| crystal | space group | case | method | remark | E<sub>f</sub> [eV] |
|---|---|---|---|---|---|
| NpSbTe | No. 129 | neutral Te-on-Sb antisite (TeSb), 24-atom supercell, referenced to the pure elements | r²SCAN | doubtful: it includes the strain energy of another functional's geometry | -1.5 |
| FeMnBr<sub>4</sub> | No. 166 | neutral vacancy on the Br sublattice (VBr) (next to 3 Fe), 24-atom supercell, referenced to the pure elements | rVV10 | doubtful: the cell, or its vacuum, may be too small for this result | 1.9 |
| Tl<sub>6</sub>SI<sub>4</sub> | No. 128 | neutral vacancy on the I sublattice (VI), 44-atom supercell, referenced to the pure elements | BEEF-vdW | doubtful: it includes the strain energy of another functional's geometry | 2.7 |
| PdSnS | P213 | neutral S-on-Pd antisite, 24-atom cell, from the pure elements | r²SCAN | - | 1.1 |
| Ga<sub>5</sub>InP<sub>4</sub>As<sub>2</sub> | No. 21 | neutral vacancy on the Ga sublattice (VGa) (site 2 of 3), 24-atom supercell, referenced to the pure elements | r²SCAN+D3(BJ) | - | 4.2 |
| ordered InP<sub>0.4</sub>As<sub>0.6</sub> | No. 8 | neutral P-on-In antisite (PIn) (site 2 of 5), 30-atom supercell, referenced to the pure elements | HSE06 | doubtful: it includes the strain energy of another functional's geometry | 2.8 |
| LaScO<sub>3</sub> (lanthanum scandate) | No. 11 | neutral Sc-on-La antisite (ScLa), 30-atom supercell, referenced to the pure elements | MS2 | doubtful: it includes the strain energy of another functional's geometry | 1.1 |
| SnCuAu<sub>4</sub>Mg<sub>2</sub> | No. 166 | neutral Mg-on-Sn antisite (MgSn), 32-atom supercell, referenced to the pure elements | PET-OMat-S (machine-learned potential) | - | -0.9 |
| GaIn<sub>6</sub>NAs<sub>6</sub> | No. 1 | neutral vacancy on the As sublattice (VAs) (site 4 of 6), 42-atom supercell, referenced to the pure elements | PBEsol | doubtful | 2.0 |
| InCu<sub>7</sub> | No. 225 | neutral vacancy on the In sublattice (VIn), 32-atom supercell, In-rich conditions | vdW-DF2 | doubtful | 0.2 |
| FeNiB | Pmma | neutral Fe vacancy (11-fold site), 36-atom cell, from the pure elements | r²SCAN | - | 1.6 |
| ordered SrMg<sub>2</sub>Sn<sub>0.5</sub>Ge<sub>1.5</sub> | No. 115 | neutral vacancy on the Mg sublattice (VMg) (site 3 of 3), 30-atom supercell, referenced to the pure elements | HSE06 | doubtful: it includes the strain energy of another functional's geometry | 0.7 |
| HfAuCu4 | F-43m | neutral Cu vacancy, 24-atom cell, from the pure elements | PET-OMat-S (machine-learned potential) | - | 0.9 |
| ScZnVO4 | Imma | neutral Sc-on-V antisite, 28-atom cell, from the pure elements | r²SCAN | doubtful: the reference from which the result counts may be unsound | -2.9 |
| SnZn<sub>2</sub>Si<sub>2</sub>O<sub>8</sub> | No. 12 | neutral Zn-on-Si antisite (ZnSi), 26-atom supercell, referenced to the pure elements | WC | doubtful: it includes the strain energy of another functional's geometry | 5.8 |
| ZrSi<sub>2</sub>C<sub>3</sub> | No. 25 | neutral vacancy on the C sublattice (VC) (site 3 of 4), 48-atom supercell, referenced to the pure elements | LDA | doubtful: it includes the strain energy of another functional's geometry | -0.1 |
| In<sub>5</sub>NP<sub>2</sub>As<sub>2</sub> | No. 8 | neutral vacancy on the In sublattice (VIn) (site 3 of 5), 30-atom supercell, referenced to the pure elements | r²SCAN | - | 3.2 |
| SnGe3Si | Cm | neutral Si vacancy (site 2 of 2), 30-atom cell, from the pure elements | HSE06 | doubtful: it includes the strain energy of another functional's geometry | 3.0 |
| ordered Ga<sub>0.5</sub>Al<sub>0.5</sub>P<sub>0.75</sub>Sb<sub>0.25</sub> | No. 38 | neutral vacancy on the Ga sublattice (VGa) (next to 2 P and 2 Sb), 32-atom supercell, referenced to the pure elements | r²SCAN+D4 | doubtful: it includes the strain energy of another functional's geometry | 2.4 |
| PdPtSi | No. 62 | neutral vacancy on the Si sublattice (VSi), 24-atom supercell, referenced to the pure elements | rMS-RPBEl | doubtful: it includes the strain energy of another functional's geometry | 2.9 |
| Ir<sub>3</sub>B<sub>2</sub> | No. 43 | neutral vacancy on the Ir sublattice (VIr) (site 2 of 2), 30-atom supercell, B-rich conditions | rev-vdW-DF2 | doubtful: it includes the strain energy of another functional's geometry | 1.8 |
| ScMnGe | P31m | neutral Sc-on-Mn antisite, 27-atom cell, from the pure elements | PBEsol | - | 0.2 |
| GaAl3PSb3 | R3m | neutral Al vacancy (site 2 of 3), 32-atom cell, from the pure elements | r²SCAN | - | 2.8 |
| La9Co2Sn3 | P-3m1 | neutral La vacancy (14-fold site), 28-atom cell, from the pure elements | SevenNet-0 (machine-learned potential) | - | 1.5 |
| NbZrCN | No. 156 | neutral vacancy on the Zr sublattice (VZr), 36-atom supercell, referenced to the pure elements | r²SCAN | - | 4.9 |
| Hg<sub>2</sub>PdRb<sub>2</sub>Cl<sub>8</sub> | No. 12 | neutral Pd-on-Hg antisite (PdHg), 26-atom supercell, referenced to the pure elements | HSE06 | - | 0.5 |
| PtFe<sub>4</sub>Hf | No. 216 | neutral vacancy on the Pt sublattice (VPt), 24-atom supercell, referenced to the pure elements | PBEsol | - | 4.0 |
| Cu<sub>8</sub>Ir | No. 139 | neutral Ir-on-Cu antisite (IrCu) (next to 11 Cu and 1 Ir), 27-atom supercell, Ir-rich conditions | vdW-DF2 | doubtful: it includes the strain energy of another functional's geometry | 1.2 |
| Ge11SiC4 | Pm | neutral Si interstitial, 48-atom cell, from the pure elements | PBEsol | doubtful | 2.5 |
| AlGa<sub>6</sub>P<sub>5</sub>As<sub>2</sub> | No. 8 | neutral vacancy on the P sublattice (VP) (site 5 of 5), 42-atom supercell, referenced to the pure elements | optPBE-vdW | doubtful: it includes the strain energy of another functional's geometry | 3.6 |
| CoRuMg<sub>2</sub>Sb<sub>2</sub> | No. 15 | neutral vacancy on the Co sublattice (VCo), 24-atom supercell, referenced to the pure elements | PBEsol | - | 0.1 |
| Ta2WMo2 | Fmm2 | neutral Ta vacancy (next to 4 Mo and 4 Ta), 35-atom cell, from the pure elements | PBEsol | - | 3.9 |